Calculations on trigonal ordered Ta0.5Nb0.5P in #156 with PBE yield a formation energy of -0.2 eV/atom.
With RPBE, we obtain for monoclinic Ti3PdSi4 in #6 a formation energy of -0.6 eV/atom.
Calculations on trigonal MgCd2NiO4 in #156 with r2SCAN yield a formation energy of -1.4 eV/atom.
Calculations on rhombohedral HgCdSTe in #160 with LDA (remark: doubtful: it includes the strain energy of another functional's geometry) yield a formation energy of -0.3 eV/atom.
Calculations on HfTiZr2O8 in I-42m with PBE (remark: doubtful: it includes the strain energy of another functional's geometry) yield a formation energy of -3.3 eV/atom.
With rev-vdW-DF2, we obtain for monoclinic Cd4SSeTe2 in #6 a formation energy of -0.4 eV/atom.
With PBE, we obtain for monoclinic LiMnP2 in #14 a formation energy of -0.3 eV/atom.
With PET-OMat-S (machine-learned potential), we obtain for Ti2ZrWSi4 in Pm a formation energy of -0.6 eV/atom.
Calculations on monoclinic Ir3PdGeSi3 in #6 with LDA yield a formation energy of -0.7 eV/atom.
Calculations on orthorhombic BaPbHf2O6 in #25 with revPBE (remark: doubtful: it includes the strain energy of another functional's geometry) yield a formation energy of -2.8 eV/atom.
Calculations on trigonal CoHgAsBr in #156 with PBEsol yield a formation energy of -0.1 eV/atom.
Calculations on cubic YSi in #221 with PBE yield a formation energy of -0.4 eV/atom. Measurements on YSi (Cmcm) find a formation enthalpy of -135 kJ/mol (298 K).
Calculations on trigonal Ge2Al2S5 in #164 with LDA yield a formation energy of -0.8 eV/atom.
With PBEsol, we obtain for rhombohedral CuInCl4 in #166 a formation energy of -0.7 eV/atom.
With AM05, we obtain for CuAsSe2 in P-4m2 (remark: doubtful: it relaxed to a cell whose proportions differ from the given one's by over 8%) a formation energy of 0.1 eV/atom. Experiment gives CuAsSe2 (phase not stated) a formation enthalpy of -73.8 kJ/mol (298 K, EMF).
Calculations on cubic Hg3Sb2P4 in #215 with MACE-MPA-0 (machine-learned potential) yield a formation energy of 0.3 eV/atom.